Simulation summary

Crystal, Space group, System, Theory, Nearest-neighbor distance of V at the dislocation core [Å], "Löwdin Q(V), core site [e]", Distance of the lowest-energy site from the dislocation core centre [Å], ΔV/V (Voronoi) of its most favorable site in the clean core [%]
Pd, Fm-3m, "substitutional V on the Pd site at the 1/2⟨110⟩ edge dislocation, 1/2⟨110⟩(111) slip system, dislocation line along ⟨112⟩, one defect every 9.5 Å along the dislocation", PBEsol, 2.52, 0.43, 4.3, -2.2